We ran DFT-r2SCAN on KNa2POS3 in Cm and found that its shortest O nearest-neighbour distance is 1.531 angstrom and its maximum distance from O to its first-shell neighbors is 1.531 angstrom.
When In5GaP5As in P3m1 (+1% biaxial strain in the (11-20) plane) is calculated with PET-OMat-S (machine-learned potential), the V/N is 26.4 Å^3/atom.
We ran DFT-PBEsol on Cd4S2SeTe in Cm (remark: without LO-TO splitting) and found that its highest optical phonon frequency at Γ is 266 1/cm.
When Ba2HfPdO6 in Fm-3m is calculated with BEEF-vdW, the bulk modulus B_0 is 144 GPa.
We ran DFT-r2SCAN on MgHgZn2Te4 in R3m (remark: without LO-TO splitting) and found that its highest optical phonon frequency at Γ is 272 1/cm.
When RaAuSF in P4/nmm is calculated with DFT-r2SCAN, the lattice parameter a is 4.354 angstrom, the unit cell dimension c is 9.368 angstrom, the ρ_calc is 8.863 g/cm³ and the mean nearest-neighbour (NN) spacing is 2.706 angstrom.
We ran MS2 on BaSr2Cu in P4mm and found that its DOS within ~0.2 eV of E_F is 1.044 states/eV per atom.
We ran DFT-r2SCAN on CoGe2 in P-62m and found that its V/N is 14.1 Å^3/atom.
We ran DFT-r2SCAN on LaIrH6 in R-3m and found that its ΔE_f is -0.61 eV/atom.
We ran DFT-PBEsol on TaMoCo6 in P-6m2 and found that its ρ(300 K) is 14.9 μΩ cm.
When Ti3GaC in Cmcm is calculated with r2SCAN+SOC, the ΔE_f is -0.79 eV/atom.
When Hf2V3Co in R-3m (-2% uniaxial strain along [11-20]) is calculated with DFT-r2SCAN (remark: without LO-TO splitting), the highest optical phonon frequency at Γ is 330 1/cm.